formula  symmetry  method  density of states N(E) averaged over approximately E<sub>F</sub> ± 0.4 eV [states/eV per atom]
Sc<sub>6</sub>PtCu<sub>5</sub>  #65  WC  0.765